First-principles data

Crystal  Symmetry  System  Theory  Average Poisson strain [%]
AuVF6  R-3  +2% uniaxial strain along [0001]  DFT-HSE06  -0.700
WCo2Ni  P4/mmm, tetragonal  +2.4% uniaxial strain along [001]  DFT-r2SCAN  -0.799